DFT results

When cubic Co3PtN (Pm-3m, No. 221) (+2% (001) biaxial strain) is calculated with r²SCAN, the average volume per atom is 11 Å³ per atom. When Cd2Hg3Zn3S8 (P3m1) is calculated with r²SCAN (remark: without LO-TO splitting), the highest Γ-point phonon frequency is 337 cm^-1.